Computed values

Within LAK on r2SCAN geometries, 4H-SiC (space group P6₃mc) in which N replaces 2.78% of the Si atoms (1.3×10²¹ cm⁻³) (uncharged dopants in a regular array, each on a quasi-cubic site next to 4 carbon atoms, r2SCAN lattice as before doping, mirror-only site symmetry, SOC ignored) (remark: not checked against measurements; another form is close in energy, and other methods may prefer it; the valence band edge is ill-defined) is found to have a calculated mean energy of the second-lowest minority-spin impurity band in the gap (above the valence band edge) of 2.31 eV, a calculated bottom of the second-lowest minority-spin impurity band in the gap (above the valence band edge) of 1.90 eV, a calculated top of the second-lowest minority-spin impurity band in the gap (above the valence band edge) of 2.54 eV, a filling of the second-lowest minority-spin impurity band in the gap of 0.0 %, a share on N of the second-lowest minority-spin impurity band in the gap of 28 % and a contribution of the neighbors of N to the second-lowest minority-spin impurity band in the gap of 33 %.

Interstitial Ni in 4H-SiC (P63mc) (4H polytype, neutral, 1e20 defects/cm³) was studied in r2SCAN + T-matrix and Boltzmann transport (remark: this method missed its lab check), where its avg. phonon-defect scattering rate (ΔIFC only, f = 2 THz) equals 0.076 ns⁻¹, its avg. phonon-defect scattering rate (ΔIFC only, f = 3 THz) equals 0.42 ns⁻¹, its avg. phonon-defect scattering rate (ΔIFC only, f = 4 THz) equals 1.5 ns⁻¹, its avg. phonon-defect scattering rate (ΔIFC only, f = 6 THz) equals 9.8 ns⁻¹, its avg. phonon-defect scattering rate (ΔIFC only, f = 8 THz) equals 44 ns⁻¹ and its avg. phonon-defect scattering rate (ΔIFC only, f = 12 THz) equals 56 ns⁻¹.

an adlayer of atomic C on Ir(111) (1.03 nm² cell) was studied in optB88-vdW//rev-vdW-DF2, where its mean energy of formation per adsorbate from CH₄(g) and H₂(g) at 11.6 per nm² equals 2.62 eV and its mean energy of formation per adsorbate from CH₄(g) and H₂(g) at 12.6 per nm² equals 2.77 eV.

Within r2SCAN with HSE06 band edges, interstitial Cr in monoclinic HfO2 (P21/c) (remark: a lower state may be missing; an unsure finite-size correction) is found to have a zero-phonon line for electron capture in charge state +3 of 3.52 eV, a relaxation energy E_rel (electron capture, initial charge +3) of 1.40 eV, an average phonon energy for electron capture in charge state +3 of 55 meV, a Huang–Rhys factor (lower bound) for electron capture in the +3 charge state of 25.7, a classical ΔE_b for nonradiative electron capture at charge +3 of 0.80 eV and an emission FWHM at 300 K for electron capture in charge state +3 of 0.74 eV.

The Mnᵢ defect in diamond (carbon) (at the energy minimum of the migration path) was studied in r²SCAN (remark: this method missed its lab check), where its min eig(P_ij), elastic dipole tensor, q = +1, E_F − E_VBM = 0 (positive for expansion) equals 28.2 eV, its elastic dipole P_mid (intermediate eigenvalue, positive for outward expansion of the crystal), charge +1, E_F = VBM equals 51.9 eV and its elastic dipole tensor, max. principal value (q = +1, E_F at VBM, > 0 for expansion) equals 51.9 eV.

Within r²SCAN, O at the Σ11 symmetric tilt grain boundary of bcc Mo with boundary plane (332) and tilt axis [1-10] (one solute per 0.93 nm² of boundary area) (remark: not checked against measurements) is found to have an E(solute at its most stable site on either fracture surface) − E(solute on an interstitial site in bulk Mo) of -3.81 eV.

the reaction HCN* → CN* + H* on Si-terminated PtSi(011) (axes b < a < c) was studied in harmonic transition-state theory on r2SCAN+rVV10//rev-vdW-DF2 (remark: the same calculation in rev-vdW-DF2 missed its lab check on barriers; the saddle is mainly another motion than the bond's breaking), where its log10 k_f(200 °C) in s⁻¹ equals 4.9, its log10 k_f(300 °C) in s⁻¹ equals 6.6, its log10 k_f(400 °C) in s⁻¹ equals 7.7, its base-10 logarithm of the per-site reverse rate constant in s⁻¹ at 300 °C and unit coverages equals 0.1 and its log10 of the reactive sticking coefficient at 300 °C equals 0.0.

Within LAK on r2SCAN geometries, an O atom (bonded to 2 In, 1 Ga and 1 Zn; 3.41 Å from the defect) at an O vacancy (charge 0; the missing O was bonded to 3 In and 1 Ga; nearest metals In at 1.7 Å, Ga at 1.8 Å, In at 2.4 Å, In at 2.6 Å and Zn at 3.3 Å) in amorphous InGaZnO₄ with a low mass density of 5.53 g cm⁻³ (remark: such values missed their lab check; a learned potential made the glass; the sign means little, as η is near 1) is found to have a ¹⁷O quadrupolar coupling constant C_Q of 1.43 MHz.

the gas-phase dissociative ionization e⁻ + PFBr → PF + Br⁺ + 2 e⁻ was studied in CCSD(T)//ωB97X-D3(BJ) (remark: not checked against measurements), where its thermochemical onset at 0 K equals 14.43 eV.

Within optB88-vdW//rev-vdW-DF2, the reaction Zn(Me-amd)* → Zn* + Me-amd* on Ru(0001) (Me-amd: N,N'-dimethylacetamidinate) (remark: this method puts whole depositions too far uphill) is found to have a reaction energy at infinite separation of the adsorbed species of -0.37 eV.

Within PBE0-D3(BJ)//ωB97X-D3(BJ), the gas-phase ion-pair formation e⁻ + SiMeI → SiI⁺ + CH3⁻ + e⁻ (remark: not checked against measurements) is found to have a thermochemical onset at 0 K of 10.34 eV.

Within r2SCAN+rVV10, the band of the Si-H stretch of SiH bonded to three Si (one mode per cell) at the reacting site before the step SiH2Cl2(g) → SiHCl2* + H* (at two bonded surface atoms (bare Ge and bare Ge)) on H-terminated Si(110) (apart from the reaction site) (A_cell = 1.3 nm²) is found to have an average bond length for the stretching mode of 1.496 Å and a longitudinal interatomic force constant (Cartesian IFC) of the bond of 15.7 eV/Å².

V_O near the a-HfO₂/a-Al₂O₃ interface (a-Al₂O₃ side, 5.1 Å from interface 2, site with 3 Al nearest neighbors) was studied in TASK (remark: one site in one model; a metastable level in HSE06; not converged with the cell's size; a lower structure may be missing; the same calculation in HSE06 missed its lab check), where its (+2/+1) charge transition level above the VBM of amorphous HfO₂ equals 3.54 eV.

Zn(acac) adsorbed on Cu(111) (acac: acetylacetonate) was studied in RPBE//rev-vdW-DF2 (remark: the same calculation in rev-vdW-DF2 missed its lab check), where its formation energy referenced to solid Zn and gas-phase CH₄, H₂O and H₂ equals 5.75 eV.

gaseous TaCpCl4 was studied in PBE0-D3(BJ), where its shortest centre–ligand Ta–C bond length equals 2.403 Å, its maximum Ta-C distance between the central atom and its ligands equals 2.422 Å, its distance from the central Ta to the ligand Cl atom equals 2.348 Å, its IAO atomic charge at the Ta center equals 1.33 e and its q(Ta) of the central atom from Bader analysis equals 2.49 e.

wurtzite GaN alloyed with Mg at 4.17% of the metal sites and O at 4.17% of the non-metal sites (zero stress, one Ga₄₆Mg₂N₄₆O₂ special quasirandom structure (SQS)) was studied in GGA-PBEsol (remark: not checked against measurements), where its unit-cell edge length a equals 3.189 Å and its c-axis lattice constant equals 5.189 Å.

H₂SO₄-promoted Si–N hydrolysis of the silicon nitride model cluster Si(NHSiH₃)₂F-NHSiH₃ in water (reactants plus 3 explicit H2O, preformed etchant complex conc. 1 M, associative mechanism) was studied in ωB97M-V/SMD//B3LYP-D4 (remark: this method missed its lab check), where its electronic energy of the entrance-channel complex relative to the separated-reactant asymptote equals -28.7 kJ mol⁻¹, its electronic energy change from the separated reactants to the first intermediate (adduct) equals -70.1 kJ mol⁻¹, its TS2 electronic energy (H transfer, vs. free reactants) equals -42.3 kJ mol⁻¹, its electronic energy of the second reaction intermediate (adduct) measured from the reactants at infinite separation equals -66.8 kJ mol⁻¹, its relative electronic energy of TS3 (Si–O bond forming, separated reactants = 0) equals -49.5 kJ mol⁻¹ and its ΔE(IM3, adduct) relative to separated reactants equals -97.1 kJ mol⁻¹.

Within r2SCAN + spin-orbit coupling + Boltzmann transport, P1 Pd5 Zn1 (P4/mmm) (remark: the same calculation in r2SCAN missed its lab check) is found to have a phonon-limited electrical resistivity along a at 373 K of 17.2 micro-ohm cm, a ρ_c(373 K), phonon-limited of 14.0 micro-ohm cm and a direction-averaged phonon-limited resistivity at 373 K of 16.0 micro-ohm cm.

Within PBE0-D3(BJ)//ωB97X-D3(BJ), the gas-phase dissociation ScCl3(PH3) → ScCl2(PH3) + Cl (remark: not checked against measurements) is found to have a bond strength (BDE, 0 K) of 5.17 eV.

Within transition-state theory on r2SCAN+rVV10, the reaction O-H* + HfCp(NMe2)3 → O-Hf(C5H5)(NMe2)2* + HNMe2 (HfCp(NMe2)3 = (cyclopentadienyl)tris(dimethylamido)hafnium) at a full inhibitor layer of HCOOH (bound by HCOOH + OH* → CHO2* + H2O; 4.1 per nm²), less one molecule per cell, on a-SiO₂ with an OH site density of 4.1 sites/nm² (1.45 nm² slab cell, gas phase at 10 Pa) (remark: not checked against measurements; from a constrained structure, not a true saddle; one patch of a glass that a learned potential made; other bonds change too; the slab has a lower form; with estimated vibrations) is found to have a lg(r_net / s⁻¹) per site, competing pathways excluded, T = 150 °C of 4.1, a lg(r_net / s⁻¹) per site, competing pathways excluded, T = 250 °C of 4.1 and a lg(r_net / s⁻¹) per site, competing pathways excluded, T = 350 °C of 4.0.

an isolated pair of neutral Li and Ca atoms (lowest electronic state found, relative to the separate atoms) was studied in scalar-relativistic ωB97M-V (remark: not checked against measurements), where its pair interaction energy at an interatomic distance of 1.3 Å equals 9.022 eV, its pair interaction energy at an interatomic distance of 1.4 Å equals 6.774 eV, its pair interaction energy at an interatomic distance of 1.5 Å equals 5.274 eV, its pair interaction energy at an interatomic distance of 1.6 Å equals 4.236 eV, its pair interaction energy at an interatomic distance of 1.8 Å equals 2.892 eV and its pair interaction energy at an interatomic distance of 2 Å equals 2.006 eV.

Within ωB97M-V//ωB97X-D3(BJ), the gas-phase dissociative ionization e⁻ + GeMe2(CF3) → GeMe2 + CF3⁺ + 2 e⁻ (remark: not checked against measurements; a structure keeps a stray imaginary mode) is found to have a thermochemical onset at 0 K of 11.04 eV.

HCHO adsorbed on Al-terminated θ-CuAl2(001) was studied in r2SCAN+rVV10//rev-vdW-DF2 (remark: the same calculation in rev-vdW-DF2 missed its lab check), where its adsorption energy ΔE_ads (exothermic negative) equals -2.84 eV and its formation energy referenced to gas-phase CH₄, H₂O and H₂ equals -0.23 eV.

An O atom (bonded to 2 In and 2 Ga; 3.99 Å from the defect) at interstitial H (charge -1; as a hydroxyl; nearest metals Zn at 2.3 Å, Ga at 2.4 Å, Ga at 2.4 Å, In at 2.8 Å and In at 3.2 Å) in amorphous indium gallium zinc oxide with an atomic ratio of In:Ga:Zn = 1:3:2 was studied in r²SCAN (remark: such values missed their lab check; a learned potential made the glass; metals trap two of the electrons, and in HSE06 such forms are almost never as stable as charge +1; includes a lasting rearrangement of the glass), where its ¹⁷O quadrupolar coupling constant C_Q equals -1.53 MHz and its electric field gradient asymmetry parameter equals 0.26.